First-principles data

| Crystal | Symmetry | Case | Method | Result |
|---|---|---|---|---|
| Sc4ZrO4 | I4/m | on the lattice of Sc4ZrN4 | r2SCAN | mean distance to the nearest neighbour 2.240 Å; mean distance from the O site to its 6 nearest neighbours 2.264 Å |
| Zn₂STe | R3m, No. 160 | +5.4% shear strain between [0001] and [1-100] | HSE06 | mean distance to the nearest neighbour 2.443 Å; shortest distance from S to its first shell of neighbours 2.339 Å; longest distance from S to its first shell of neighbours 2.466 Å |
| Cu₃Au₂Sn | C2/m, No. 12 | -3% biaxial strain in the (010) plane, other dimensions held | r2SCAN | mean distance to the nearest neighbour 2.583 Å; shortest distance from Au to its first shell of neighbours 2.583 Å; longest distance from Au to its first shell of neighbours 3.035 Å |
| Ga₂Al₃PBi₄ | R3m, No. 160 | on the lattice of Ga2Al3PSb4 | r2SCAN | mean distance to the nearest neighbour 2.566 Å; mean distance from the Bi site to its 4 nearest neighbours 2.646 Å |
| Ga₂Al₂BP₅ | R3m, No. 160 | +1.5% biaxial strain in the (10-10) plane, other dimensions held | r2SCAN | mean distance to the nearest neighbour 2.259 Å; shortest distance from P to its first shell of neighbours 1.990 Å; longest distance from P to its first shell of neighbours 2.391 Å |
| RbTlO₂ | R3m, No. 160 | on the lattice of KTlO2 | r2SCAN | mean distance to the nearest neighbour 2.410 Å; mean distance from the Rb site to its 6 nearest neighbours 2.780 Å |
| Ga7P6Sb | R3m | on the lattice of In7P6Sb | r2SCAN | mean distance to the nearest neighbour 2.550 Å; mean distance from the Ga site to its 4 nearest neighbours 2.600 Å |
| RbNiAsF₆ | P3, No. 143 | on the lattice of RbNiSbF6 | HSE06 | mean distance to the nearest neighbour 1.984 Å; mean distance from the As site to its 6 nearest neighbours 2.083 Å |